Simulation summary

1. Cs₂SrMgBi₂ (P4̄m2, no. 115): r2SCAN frequency of the lowest Γ-point optical mode (negative values denote imaginary frequencies) 38.03 cm-1
2. MnRh₂Ga (Fm3̄m, no. 225), under uniaxial strain of -0.75% in the [001] direction: MACE-MPA-0 (machine-learned potential) frequency of the lowest Γ-point optical mode (negative values denote imaginary frequencies) 183.4 cm-1
3. MgPb₂HgTe₄ (P2/m, no. 10): PBEsol frequency of the lowest Γ-point optical mode (negative values denote imaginary frequencies) 18.71 cm-1
4. NaLi₂LaSb₂ (P3̄m1, no. 164): PBEsol frequency of the lowest Γ-point optical mode (negative values denote imaginary frequencies) 90.88 cm-1, κ_l,avg (300 K) 3.897 W m-1 K-1, κ_L perpendicular to c at 300 K 4.516 W m-1 K-1, lattice contribution to the c-axis thermal conductivity at 300 K 2.657 W m-1 K-1, κ_l,avg (300 K, no isotope scattering) 3.929 W m-1 K-1
5. GdAuF6 (R-3): PBEsol (remark: doubtful: the cells may be in different spin or electronic states, so their differences needn't come from the stated change) frequency of the lowest Γ-point optical mode (negative values denote imaginary frequencies) 64.69 cm-1
6. Mn₃FeNi₂ (P4/mmm, no. 123), biaxial ε_∥ = -3%, (110) plane: PBEsol frequency of the lowest Γ-point optical mode (negative values denote imaginary frequencies) 141.7 cm-1
7. MgGa2Se3Te (P1), +1.5% uniaxial strain along [010], other dimensions held: PBEsol frequency of the lowest Γ-point optical mode (negative values denote imaginary frequencies) 65.06 cm-1, relative permittivity ε_r (electronic contribution, averaged over directions) 7.409, long-wavelength index of refraction (isotropic average) 2.722
8. Rb₂LiAgThO₄ (Cm, no. 8): HSE06 frequency of the lowest Γ-point optical mode (negative values denote imaginary frequencies) 56.30 cm-1
9. Ca₂LuWO₆ (C2/m, no. 12): r2SCAN frequency of the lowest Γ-point optical mode (negative values denote imaginary frequencies) 97.49 cm-1
10. Cu₂ZnGeTe₄ (I4̄, no. 82): PET-OMat-S (machine-learned potential) frequency of the lowest Γ-point optical mode (negative values denote imaginary frequencies) 53.34 cm-1
11. CdZnTe₂ (Pmc2₁, no. 26), +1.5% shear deformation between [100] and [001]: r2SCAN frequency of the lowest Γ-point optical mode (negative values denote imaginary frequencies) 31.28 cm-1, relative permittivity ε_r (electronic contribution, averaged over directions) 7.527, long-wavelength index of refraction (isotropic average) 2.744
12. PtPdNi₄ (F4̄3m, no. 216), lattice parameters set to MnPdNi₄ values: PBEsol frequency of the lowest Γ-point optical mode (negative values denote imaginary frequencies) 33.95 cm-1
13. rubidium hexachlorotitanate(IV) (Rb₂TiCl₆) (P3̄m1, no. 164), lattice parameters set to Cs₂TiCl₆ values: r2SCAN frequency of the lowest Γ-point optical mode (negative values denote imaginary frequencies) 35.86 cm-1, relative permittivity ε_r (electronic contribution, averaged over directions) 2.964, long-wavelength index of refraction (isotropic average) 1.722, birefringence (n_e − n_o) -0.017
14. CsCl-type rhodium aluminide, under uniaxial strain of +2% in the [110] direction, other dimensions fixed: PET-OMat-S (machine-learned potential) frequency of the lowest Γ-point optical mode (negative values denote imaginary frequencies) 245.3 cm-1
15. Sr₂TeBr₂ (R3̄m, no. 166), under uniaxial strain of +2.25% in the [0001] direction, other dimensions fixed: LDA frequency of the lowest Γ-point optical mode (negative values denote imaginary frequencies) 54.57 cm-1
16. W₂Cu₃Zn (P4/mmm, no. 123): PBEsol frequency of the lowest Γ-point optical mode (negative values denote imaginary frequencies) 74.25 cm-1, basal-plane resistivity due to electron-phonon scattering at 300 K 11.16 μΩ·cm, ρ_ph(300 K) along c 35.53 μΩ·cm, electron-phonon interaction constant lambda 0.630, 300 K electron mean free path 8.480 nm